First-principles data

compound, space group, case, functional, remark, computed E_g [eV], measured
BaIrO6Pd, P312, -, PBEsol, -, 0.00, -
galena (PbS), Fm-3m, +1% biaxial strain in the (111) plane, PBEsol, doubtful: the gap is so narrow that the bands may be crossed or inverted, 0.09, unstrained PbS (Fm-3m): band gap 0.41 eV (bulk)
As5AuIn4, Imm2, -, HSE06, -, 0.00, -
RaSe2, C2/c, -, HSE06, -, 1.81, -
Al2In2N3P, C2, -, HSE06, -, 1.35, -
H, P63/mmc, at 4 GPa, HSE06+D3, -, 8.26, "H2 (solid, P63/mmc): optical gap 10.9 eV (electronic excitation threshold at zero pressure)"
ZrGe2O6, P-31m, +6.75% shear strain between [11-20] and [0001], HSE06, -, 5.10, -
Pb3Si3Ge2, Pmm2, -, WC, -, 0.00, -
C2SiZr, P3m1, "+2.4% biaxial strain in the (0001) plane, other dimensions held", QSGW, -, 1.56, -
CaSSe, Cmcm, -, HSE06+D3, -, 1.22, -
infinite-layer SrCuO2, P4/mmm, "+2.25% uniaxial strain along [100], other dimensions held", r2SCAN, -, 0.00, unstrained SrCuO2 (phase not stated): optical gap 1.8 eV (charge-transfer gap)
SSe2Y2, Immm, on the lattice of Sc2SSe2, M06-SX, -, 1.35, -
F6Na2Ti, P-31m, -, SCAN0, -, 8.36, -
RhTi3Zn2, P4mm, -, HSE06, -, 0.00, -
Ru3Ta2, I4/mmm, -, r2SCAN-L, -, 0.00, -
CdO6Pt3, Cmmm, -, MN15, -, 3.14, -